{"formula": "NaMgAs", "sg": "P4/nmm", "case": "-0.75% (001) biaxial strain", "xc": "GGA-PBEsol", "ε_⊥ (normal to the (001) plane) [%]": 0.444}
{"formula": "CoNiSi₄", "sg": "P4/mmm", "case": "-3% (001) biaxial strain", "xc": "GGA-PBEsol", "ε_⊥ (normal to the (001) plane) [%]": 3.923}
{"formula": "Rb₄FeSbCl₁₂", "sg": "P4/mmm", "case": "-3% (001) biaxial strain", "xc": "GGA-PBE", "ε_⊥ (normal to the (001) plane) [%]": 3.364}
{"formula": "CoSn2", "sg": "I4/mcm", "case": "+3% biaxial strain in the (001) plane", "xc": "GGA-PBEsol", "ε_⊥ (normal to the (001) plane) [%]": -1.641}